r2SCAN gives NiPd4AlAs in P4/mmm a principal component of the electric field gradient at the nickel site of -2.93 ×10²¹ V/m², a Ni-site field-gradient asymmetry parameter of 0.00, a magnitude of the Ni quadrupole coupling constant of 11.5 MHz, a highest pure quadrupole resonance frequency of nickel of 5.73 MHz, a principal component of the electric field gradient at the aluminum site of -0.70 ×10²¹ V/m² and an Al-site field-gradient asymmetry parameter of 0.00.
r2SCAN gives ordered Hf0.75Zr0.25Nb2 in R3m a number of electrons in occupied 5d states per Hf atom of 2.7, a DOS-weighted average of E − EF over occupied Hf 5d states of -1.10 eV, a number of electrons in occupied 4d states per Zr atom of 2.9, a DOS-weighted average of E − EF over occupied Zr 4d states of -1.03 eV, a number of electrons in occupied 4d states per Nb atom of 4.4 and a DOS-weighted average of E − EF over occupied Nb 4d states of -1.46 eV.